| formula | space group | functional | result |
|---|---|---|---|
| ScPd₅Al₄ | P4/mmm, no. 123 | DFT (r2SCAN) | distance between the nearest palladium and aluminum atoms 2.61 angstrom; distance between the nearest scandium and palladium atoms 2.89 angstrom |
| Tl₃Ce₃US₈ | R-3m, no. 166 | r²SCAN+rVV10 | distance between the nearest uranium and sulfur atoms 2.73 angstrom; distance between the nearest cerium and sulfur atoms 2.84 angstrom; distance between the nearest thallium and sulfur atoms 3.24 angstrom |
| La₂InGa | Fm-3m, no. 225 | DFT (r2SCAN) | distance between the nearest lanthanum and gallium atoms 3.35 angstrom; distance between the nearest lanthanum and indium atoms 3.35 angstrom |
| CoBr₂·6H₂O | C2/m, no. 12 | r²SCAN+U+rVV10 | distance between the nearest oxygen and hydrogen atoms 0.97 angstrom; distance between the nearest cobalt and oxygen atoms 2.07 angstrom; distance between the nearest hydrogen and bromine atoms 2.29 angstrom |
| Zr₂Be₂Tl | Cmmm, no. 65 | DFT (r2SCAN) | Be–Be nearest-neighbor distance 2.12 angstrom; distance between the nearest beryllium and thallium atoms 2.57 angstrom; distance between the nearest zirconium and beryllium atoms 2.67 angstrom |
| AgZnGa2 | Pmna | DFT (r2SCAN) | distance between the nearest zinc and gallium atoms 2.66 angstrom; distance between the nearest silver and gallium atoms 2.68 angstrom |
| BeGeCl₄ | Cmcm, no. 63 | r²SCAN+rVV10 | distance between the nearest beryllium and chlorine atoms 1.98 angstrom; distance between the nearest germanium and chlorine atoms 2.41 angstrom |
| La5Al2Ge2 | Cmce | DFT (r2SCAN) | Al–Al nearest-neighbor distance 2.60 angstrom; distance between the nearest lanthanum and germanium atoms 3.12 angstrom |